Calculated properties

At the PBEsol level, Cu3ZrSe4 (space group P-43m) shows a logarithmic average phonon frequency ω_log of 11.4 meV, a λL (clean limit) of 99 nm, a ξ0 (clean limit) of 1886 nm and an electron–phonon coupling constant times mean square phonon energy of 105 meV².
At the PBEsol level, PdAsS (space group Pmn21) shows a logarithmic average phonon frequency ω_log of 18.8 meV, a λL (clean limit) of 58 nm, a ξ0 (clean limit) of 228 nm, a Fermi-surface variation of the superconducting energy gap Δ of 40 % and an electron–phonon coupling constant times mean square phonon energy of 306 meV².
At the PBEsol level, Ba2Al2GeSi (space group Imm2) shows a logarithmic average phonon frequency ω_log of 9.1 meV, a λL (clean limit) of 82 nm, a ξ0 (clean limit) of 50 nm, a Fermi-surface variation of the superconducting energy gap Δ of 33 % and an electron–phonon coupling constant times mean square phonon energy of 162 meV².
At the PBEsol level, Ti2NH (space group P3m1) shows a logarithmic average phonon frequency ω_log of 35.0 meV and an electron–phonon coupling constant times mean square phonon energy of 455 meV².
According to PBEsol, gold tin arsenide (AuSnAs) (space group P213, cubic) has a logarithmic average phonon frequency ω_log of 10.6 meV and an electron–phonon coupling constant times mean square phonon energy of 67 meV².
At the PBEsol level, S2Sb (space group R-3m, rhombohedral) shows a logarithmic average phonon frequency ω_log of 12.6 meV, a λL (clean limit) of 74 nm, a ξ0 (clean limit) of 21 nm, a Fermi-surface variation of the superconducting energy gap Δ of 62 % and an electron–phonon coupling constant times mean square phonon energy of 298 meV².
At the PBEsol level, strontium yttrium aluminum silicide (SrYAl2Si2) (space group P63/mmc, hexagonal) shows a logarithmic average phonon frequency ω_log of 18.3 meV and an electron–phonon coupling constant times mean square phonon energy of 178 meV².
At the PBEsol level, AcAlSi (space group P-6m2) shows a logarithmic average phonon frequency ω_log of 17.9 meV and an electron–phonon coupling constant times mean square phonon energy of 94 meV².
At the PBEsol level, molybdenum aluminum silicide (MoAlSi) (space group Fdd2, orthorhombic) shows a logarithmic average phonon frequency ω_log of 24.9 meV and an electron–phonon coupling constant times mean square phonon energy of 283 meV².
At the PBEsol level, Li5Bi6 (space group Immm) shows a logarithmic average phonon frequency ω_log of 6.5 meV, a λL (clean limit) of 32 nm, a ξ0 (clean limit) of 446 nm, a Fermi-surface variation of the superconducting energy gap Δ of 37 % and an electron–phonon coupling constant times mean square phonon energy of 90 meV².
At the PBEsol level, B2NTi2 (space group R-3m, rhombohedral) shows a logarithmic average phonon frequency ω_log of 39.5 meV, a λL (clean limit) of 43 nm, a ξ0 (clean limit) of 72 nm, a Fermi-surface variation of the superconducting energy gap Δ of 50 % and an electron–phonon coupling constant times mean square phonon energy of 1400 meV².
According to PBEsol, A15 GaMo3 has a logarithmic average phonon frequency ω_log of 23.3 meV, a λL (clean limit) of 55 nm, a ξ0 (clean limit) of 842 nm and an electron–phonon coupling constant times mean square phonon energy of 256 meV².
At the PBEsol level, InPb (space group I41/amd) shows a logarithmic average phonon frequency ω_log of 4.7 meV, a λL (clean limit) of 36 nm, a ξ0 (clean limit) of 159 nm, a Fermi-surface variation of the superconducting energy gap Δ of 28 %, an electron–phonon coupling constant times mean square phonon energy of 47 meV² and a clean-limit depairing current density of 49 MA/cm².
At the PBEsol level, titanium niobium arsenide (Ti2NbAs) (space group P42/mmc, tetragonal) shows a logarithmic average phonon frequency ω_log of 17.5 meV, a λL (clean limit) of 73 nm, a ξ0 (clean limit) of 9 nm, a Fermi-surface variation of the superconducting energy gap Δ of 43 %, an electron–phonon coupling constant times mean square phonon energy of 479 meV² and a μ₀H_c(0 K) of 354 mT.
According to PBEsol, ReAl intermetallic (space group P4/nmm, tetragonal) has a logarithmic average phonon frequency ω_log of 18.1 meV and an electron–phonon coupling constant times mean square phonon energy of 79 meV².
At the PBEsol level, Li2AgPb intermetallic (space group Fm-3m, cubic) shows a logarithmic average phonon frequency ω_log of 6.4 meV, a λL (clean limit) of 36 nm, a ξ0 (clean limit) of 435 nm, a Fermi-surface variation of the superconducting energy gap Δ of 45 % and an electron–phonon coupling constant times mean square phonon energy of 161 meV².